gaseous AlMe3(py)⁺, doublet, cation of: trimethyl(pyridine)aluminium | ωB97X-D3(BJ) | largest C-Al-N angle 110 degrees